{"formula": "YRhAl4Ge2", "sg": "R-3m", "case": "(11-20) surface, 4.1 Å film", "xc": "r²SCAN", "work function [eV]": 3.99}
{"formula": "(1 1 0) IrNi3CuAl5 surface", "sg": "No. 99", "case": "8.2 Å thin film", "xc": "HSE", "work function [eV]": 4.86}